Calculated properties

vanadium gold aluminum carbide V4AuAlC2 (P-6m2), point defect Vac_C[0], supercell size: 32 atoms, reference: pure elements | PET-OMat-S (machine-learned potential) | formation energy: 2.7 eV
rubidium platinum hydride Rb2PtH4 (P4_2/mnm), point defect V_Pt[0], supercell size: 56 atoms, reference: pure elements | r2SCAN+rVV10 | formation energy: 2.9 eV
silver sulfide AgS2 (P2/c), point defect Li_i[0], in the sulfur-rich limit, using a cell of 24 atoms | r2SCAN+D3(BJ)-ATM | formation energy: -1.8 eV
intermetallic FePtPdCu (I-4m2), point defect Pd_Pt[0], supercell size: 32 atoms, reference: pure elements | PBEsol | formation energy: 0.2 eV
intermetallic Ag3In (C2/m), point defect N_i[0], in the indium-rich limit, using a cell of 32 atoms | r2SCAN | formation energy: 2.4 eV
ordered Si0.5Ge0.5 (R3m), point defect V_Si[0] (site 1 of 8), in the silicon-rich limit, using a cell of 48 atoms | PET-MAD-S 1.6 (machine-learned potential) | formation energy: 2.7 eV
intermetallic Au4In7Bi (P-43m), point defect Au_i[0], supercell size: 24 atoms, reference: pure elements | MACE-MPA-0 (machine-learned potential) | formation energy: 0.5 eV
intermetallic TiTaWMo (F-43m), point defect Mo_W[0], supercell size: 32 atoms, reference: pure elements | PBEsol | formation energy: -0.2 eV
magnesium nickel oxide Mg5NiO6 (C2/m), point defect V_O[0] (site 2 of 2), supercell size: 36 atoms, reference: pure elements | TM (remark: doubtful: it includes the strain energy of another functional's geometry) | formation energy: 6.1 eV
yttrium copper phosphide YCu4P2 (P4_2/mnm), point defect Cu_Y[0], supercell size: 28 atoms, reference: pure elements | N12 (remark: doubtful: it includes the strain energy of another functional's geometry) | formation energy: 4.2 eV
Cd4AsSe2I (I-42m), point defect V_Cd[0], supercell size: 32 atoms, reference: pure elements | PET-OMat-S (machine-learned potential) | formation energy: 2.2 eV
Sr2Mg6Sn3 (P31m), neutral Sn-on-Sr antisite, 33-atom cell, from the pure elements | r2SCAN+rVV10 | formation energy: 2.8 eV
intermetallic La2YPt4Ga3 (C222), point defect Y_La[0], supercell size: 30 atoms, reference: pure elements | r2SCAN (remark: doubtful: it includes the strain energy of another functional's geometry) | formation energy: 0.1 eV
Pb4Sn2Se5Te (P3m1), neutral Pb vacancy (site 2 of 4), 36-atom cell, from the pure elements | PBEsol | formation energy: 1.5 eV
intermetallic WMo2Ru5 (Fmm2), point defect W_Ru[0] (site 1 of 3), supercell size: 32 atoms, reference: pure elements | rev-vdW-DF2 (remark: doubtful: it includes the strain energy of another functional's geometry) | formation energy: 0.9 eV
intermetallic TaW2Mo (P4mm), point defect Mo_W[0] (14-fold site), supercell size: 32 atoms, reference: pure elements | PBEsol | formation energy: -0.1 eV
titanium tungsten boride TiWB2 (Amm2), point defect V_Ti[0], supercell size: 28 atoms, reference: pure elements | r2SCAN | formation energy: 5.2 eV
magnesium zinc sulfide Mg3Zn4S7 (Cm), point defect V_Zn[0] (site 3 of 4), supercell size: 42 atoms, reference: pure elements | PBEsol (remark: doubtful) | formation energy: 4.5 eV
YPd7Si2 (I4/mmm), neutral Si vacancy, 30-atom cell, from the pure elements | SevenNet-l3i5 (machine-learned potential) | formation energy: 2.9 eV
intermetallic MgPd2Ga (Fm-3m), point defect Pd_Mg[0], supercell size: 32 atoms, reference: pure elements | PBEsol | formation energy: 0.8 eV
intermetallic ScZrIrAg (F-43m), point defect V_Ir[0], supercell size: 32 atoms, reference: pure elements | optB88-vdW (remark: doubtful: it includes the strain energy of another functional's geometry) | formation energy: 3.1 eV
Y8Bi3SbTe4 (R-3m), point defect V_Te[0] (site 1 of 2), supercell size: 32 atoms, reference: pure elements | MACE-MPA-0 (machine-learned potential) | formation energy: 3.8 eV
RuAgO4 (C2/c), neutral He interstitial, 24-atom cell, from the pure elements | r2SCAN (remark: doubtful: it includes the strain energy of another functional's geometry) | formation energy: 0.9 eV
PbP2O6 (P2_1/c), point defect V_P[0] (site 1 of 4), supercell size: 72 atoms, reference: pure elements | r2SCAN+rVV10 | formation energy: 10.9 eV
InSnSe3 (P-1), neutral Se vacancy (next to 2 In and 1 Sn), 30-atom cell, from the pure elements | PET-OMat-S (machine-learned potential) | formation energy: 1.0 eV
intermetallic Au5Cu7 (C2/m), point defect V_Au[0] (next to 2 Au and 10 Cu), in the gold-rich limit, using a cell of 36 atoms | HSE06 (remark: doubtful: it includes the strain energy of another functional's geometry) | formation energy: 1.3 eV
NaLiPo (P4/nmm), point defect V_Po[0], supercell size: 24 atoms, reference: pure elements | PBEsol+SOC (remark: doubtful: it includes the strain energy of another functional's geometry) | formation energy: 2.9 eV
intermetallic BaPt2Au3 (P6/mmm), point defect V_Pt[0], supercell size: 36 atoms, reference: pure elements | PBEsol | formation energy: 0.3 eV
potassium sodium magnesium phosphide KNaMg2P2 (P4mm), point defect Mg_i[0], supercell size: 24 atoms, reference: pure elements | r2SCAN | formation energy: 3.0 eV
Cs2OsCl6 (caesium hexachloroosmate(IV)) (Fm-3m), point defect V_Cs[0], supercell size: 36 atoms, reference: pure elements | r2SCAN | formation energy: 4.2 eV
magnesium vanadium aluminum carbide MgV4AlC2 (P-6m2), point defect Al_V[0] (site 1 of 2), supercell size: 32 atoms, reference: pure elements | r2SCAN | formation energy: 1.5 eV
intermetallic YScAgCu (P4mm), point defect Y_Sc[0], supercell size: 32 atoms, reference: pure elements | LDA (remark: doubtful: it includes the strain energy of another functional's geometry) | formation energy: -0.2 eV